Computed values

Formula  Theory  Remark  Reaction energy (each species adsorbed separately) [eV]
SiCl₂CH₃* dissociation to SiClCH₃* + Cl* at the (0001) surface of ruthenium  RPBE//rev-vdW-DF2  not checked against measurements  -0.71